Crystal	Case	Theory	Remark	Result
the reaction Mo(CH2CHCHCH2)3* + O* → Mo(CH2CHCHCH2)2* + CH2CHCH(CH2)O* on Mo(110) precovered with 9.1 O per nm²	1.75 nm² cell	optB88-vdW//rev-vdW-DF2	the same calculation in rev-vdW-DF2 missed its lab check on clean surfaces' barriers; the barrier may be too high, as the path starts above the reactants' lowest state; the layer rearranges into a higher form than its reference, and a lower one may exist; only an estimate, as no saddle converged	activation barrier from the separately adsorbed reactants 3.35 eV
reaction Rh(MeCp)(chd)* + H* → Rh(chd)* + MeCpH* on Rh(211)	MeCpH: 1-methylcyclopentadiene, chd: 1,3-cyclohexadiene	optB88-vdW//rev-vdW-DF2	the same calculation in rev-vdW-DF2 missed its lab check; an adsorbate's ring lies on the surface, and has nearly left its metal; the saddle is only one stage's, and another may be higher; a lower path, on which other bonds change too, may exist; DFT didn't follow the whole path	activation barrier from the separately adsorbed reactants 1.08 eV
NH<sub>3</sub>* + Br* -> NH<sub>2</sub>* + HBr* on W (110)	-	RPBE//rev-vdW-DF2	a lower path, on which other bonds change too, may exist	activation barrier from the separately adsorbed reactants 1.99 eV
Ir(CH<sub>2</sub>CHCH<sub>2</sub>)<sub>3</sub>* + O* -> Ir(CH<sub>2</sub>CHCH<sub>2</sub>)<sub>2</sub>* + CH<sub>2</sub>CH(CH<sub>2</sub>)O* on Ir (100)	-	r2SCAN+rVV10//rev-vdW-DF2	the same calculation in rev-vdW-DF2 missed its lab check; only an estimate, as no saddle converged	activation barrier from the separately adsorbed reactants 0.38 eV
elementary step CH<sub>3</sub>OH* + Cl* ⟶ CH<sub>3</sub>O* + HCl* on Cl-precovered Ru(0001) at 5.9 Cl per nm²	periodic surface cell of 1.02 square nanometres	r2SCAN+rVV10//rev-vdW-DF2	the same calculation in rev-vdW-DF2 missed its lab check on clean surfaces' barriers; the saddle has no imaginary mode on a rigid slab; the barrier may be too low, as DFT didn't follow the whole path; DFT didn't follow the whole path; the saddle is mainly another motion than the bond's breaking	activation barrier from the separately adsorbed reactants 1.77 eV; reverse activation barrier from the separately adsorbed products 0.68 eV
elementary step Al(C<sub>2</sub>H<sub>5</sub>)<sub>2</sub>* + NiCl<sub>2</sub>* → Al(C<sub>2</sub>H<sub>5</sub>)<sub>2</sub>Cl* + NiCl* on Al-terminated NiAl(100)	-	RPBE//rev-vdW-DF2	-	activation barrier from the separately adsorbed reactants 0.73 eV
reaction Pt(Cp)* + O* → Pt(cyclo[CCHCHCHCH])* + OH* on Pt(111)	-	optB88-vdW//rev-vdW-DF2	the same calculation in rev-vdW-DF2 missed its lab check	activation barrier from the separately adsorbed reactants 1.19 eV
the reaction TiI4* + SiI3* → TiI3* + SiI4* on Si-terminated TiSi(210) (axes b < c < a)	-	optB88-vdW//rev-vdW-DF2	the same calculation in rev-vdW-DF2 missed its lab check; an adsorbate has partly split; further bonds break past the saddle	activation barrier from the separately adsorbed reactants 0.51 eV
elementary step Si<sub>2</sub>H<sub>6</sub>(ads) + I(ads) → SiH<sub>3</sub>SiH<sub>2</sub>(ads) + HI(ads) on tetragonal MoSi<sub>2</sub>(110) (Mo/Si termination)	-	rev-vdW-DF2	this method missed its lab check; an adsorbate has partly split	activation barrier from the separately adsorbed reactants 1.08 eV
elementary step MoCl<sub>4</sub>* + SiCl<sub>3</sub>* → MoCl<sub>3</sub>* + SiCl<sub>4</sub>* on Si-terminated Mo<sub>5</sub>Si<sub>3</sub>(110)	-	optB88-vdW//rev-vdW-DF2	the same calculation in rev-vdW-DF2 missed its lab check; a bond is so stretched that an adsorbate may be little more than its pieces; close to its periodic image, so may depend on the cell's size; the barrier may be far too high, as the path may not begin at the reactant's lowest pose; the path's real top is probably higher; only an estimate, as no saddle converged	activation barrier from the separately adsorbed reactants 1.93 eV
reaction ZrCp2Cl2* + H* → ZrCpCl2* + CpH* on Al-terminated D023-ZrAl3(110)	-	r2SCAN+rVV10//rev-vdW-DF2	the same calculation in rev-vdW-DF2 missed its lab check; a lower path, on which other bonds change too, may exist; only an estimate, as no saddle converged	activation barrier from the separately adsorbed reactants 1.73 eV
the reaction RuF5* + Al* → RuF4* + AlF* on Al-terminated RuAl(100) precovered with 14.9 Al per nm²	1.07 nm² cell	RPBE//rev-vdW-DF2	the surface itself rearranges; it may split as it lands; the layer is metastable; the barrier may be too low, as DFT didn't follow the whole path; further bonds break past the saddle	activation barrier from the separately adsorbed reactants 0.39 eV